Formula & Case & Method & Remark & Core-level Al 2p3/2 binding energy (from the vacuum level of the adsorbate-free surface, calibrated to one measured line) [eV] \\
\hline
bare (10-10) face of AlN & surface Al atom (bonded to 3 N, and to N of the adsorbate; 0.1 Å above the adsorbate-free surface's top heavy atom; one of 2 alike) beside intact adsorbed Hf(NMe2)4, adsorption density 0.59 nm⁻² & r2SCAN ΔSCF on r2SCAN+rVV10 geometries & its lab check passed, but had no case like this; partly dissociated, with a bond stretched by over 18%; its calibration, in a metal, may not carry over & 77.40 \\